HSE06 on r2SCAN geometries run on underdense amorphous InGaZnO₄ of density 5.53 g/cm³, O atom (bonded to 1 In, 1 Ga and 1 Zn; 2.38 Å from the defect) at an O vacancy (charge 0; the missing O was bonded to 2 In and 2 Ga; nearest metals Ga at 1.7 Å, In at 1.8 Å, In at 2.4 Å, Ga at 2.5 Å and In at 3.3 Å) (remark: such values missed their lab check; a learned potential made the glass) finished: NQCC C_Q for ¹⁷O = 5.90 MHz